SG4 gives tetragonal HgW8 (space group I4/mmm) a density of states within about 0.2 eV of the Fermi level of 0.739 states/eV per atom.

DFT-HSE06 gives orthorhombic AlInBSb3 (space group Pmn21) a computed smallest direct gap of 0.741 eV.